Simulation summary

Within G0W0@ωB97X-D3(BJ)//ωB97X-D3(BJ), gaseous TiCl4(thf) (name: tetrachloro(tetrahydrofuran)titanium) (remark: not checked against measurements) is found to have an IE of occupied level 25, numbered from the top with degenerate levels merged of 32.9 eV.

Within G0W0@ωB97X-D3(BJ)//ωB97X-D3(BJ), gaseous Ga(NEtMe)2 (name: bis(ethylmethylamido)gallium) (remark: not checked against measurements) is found to have an IE of occupied level 25, numbered from the top with degenerate levels merged of 25.3 eV and an IE of occupied level 26, numbered from the top with degenerate levels merged of 27.3 eV.

Within G0W0@ωB97X-D3(BJ)//ωB97X-D3(BJ), gaseous Cu(OH)(iPr-amd) (name: (N,N'-diisopropylacetamidinato)(hydroxo)copper) (remark: not checked against measurements) is found to have an IE of occupied level 25, numbered from the top with degenerate levels merged of 13.0 eV, an IE of occupied level 26, numbered from the top with degenerate levels merged of 13.3 eV, an IE of occupied level 27, numbered from the top with degenerate levels merged of 13.5 eV, an IE of occupied level 28, numbered from the top with degenerate levels merged of 13.6 eV, an IE of occupied level 29, numbered from the top with degenerate levels merged of 13.7 eV and an IE of occupied level 30, numbered from the top with degenerate levels merged of 13.8 eV.

Within G0W0@ωB97X-D3(BJ)//ωB97X-D3(BJ), gaseous TaCl4(acac) (name: (acetylacetonato)tetrachlorotantalum) (remark: not checked against measurements) is found to have an IE of occupied level 25, numbered from the top with degenerate levels merged of 23.7 eV, an IE of occupied level 26, numbered from the top with degenerate levels merged of 24.1 eV, an IE of occupied level 27, numbered from the top with degenerate levels merged of 24.7 eV, an IE of occupied level 28, numbered from the top with degenerate levels merged of 24.9 eV, an IE of occupied level 29, numbered from the top with degenerate levels merged of 25.7 eV and an IE of occupied level 30, numbered from the top with degenerate levels merged of 32.8 eV.

gaseous dmap (name: 1-dimethylamino-2-propoxyl radical) was studied in G0W0@ωB97X-D3(BJ)//ωB97X-D3(BJ) (remark: not checked against measurements), where its IE of occupied level 25, numbered from the top with degenerate levels merged equals 29.8 eV and its IE of occupied level 26, numbered from the top with degenerate levels merged equals 31.0 eV.

gaseous IrCp(CO)(SMe2) (name: carbonyl(cyclopentadienyl)(dimethyl sulfide)iridium) was studied in G0W0@ωB97X-D3(BJ)//ωB97X-D3(BJ) (remark: not checked against measurements), where its IE of occupied level 25, numbered from the top with degenerate levels merged equals 22.5 eV, its IE of occupied level 26, numbered from the top with degenerate levels merged equals 23.1 eV, its IE of occupied level 27, numbered from the top with degenerate levels merged equals 25.5 eV, its IE of occupied level 28, numbered from the top with degenerate levels merged equals 27.0 eV and its IE of occupied level 29, numbered from the top with degenerate levels merged equals 32.7 eV.

gaseous Ir(thd)(CO) (name: carbonyl(2,2,6,6-tetramethyl-3,5-heptanedionato)iridium) was studied in G0W0@ωB97X-D3(BJ)//ωB97X-D3(BJ) (remark: not checked against measurements), where its IE of occupied level 25, numbered from the top with degenerate levels merged equals 17.9 eV, its IE of occupied level 26, numbered from the top with degenerate levels merged equals 18.5 eV, its IE of occupied level 27, numbered from the top with degenerate levels merged equals 19.7 eV, its IE of occupied level 28, numbered from the top with degenerate levels merged equals 21.2 eV, its IE of occupied level 29, numbered from the top with degenerate levels merged equals 22.5 eV and its IE of occupied level 30, numbered from the top with degenerate levels merged equals 23.9 eV.

gaseous IrF2Cl2 (name: dichlorodifluoroiridium) was studied in G0W0@ωB97X-D3(BJ)//ωB97X-D3(BJ) (remark: not checked against measurements), where its IE of occupied level 25, numbered from the top with degenerate levels merged equals 26.2 eV, its IE of occupied level 26, numbered from the top with degenerate levels merged equals 36.4 eV and its IE of occupied level 27, numbered from the top with degenerate levels merged equals 37.2 eV.

gaseous Ir(iPr-amd)(CO) (name: carbonyl(N,N'-diisopropylacetamidinato)iridium) was studied in G0W0@ωB97X-D3(BJ)//ωB97X-D3(BJ) (remark: not checked against measurements), where its IE of occupied level 25, numbered from the top with degenerate levels merged equals 22.4 eV, its IE of occupied level 26, numbered from the top with degenerate levels merged equals 23.7 eV, its IE of occupied level 27, numbered from the top with degenerate levels merged equals 23.8 eV, its IE of occupied level 28, numbered from the top with degenerate levels merged equals 25.2 eV, its IE of occupied level 29, numbered from the top with degenerate levels merged equals 27.1 eV and its IE of occupied level 30, numbered from the top with degenerate levels merged equals 29.5 eV.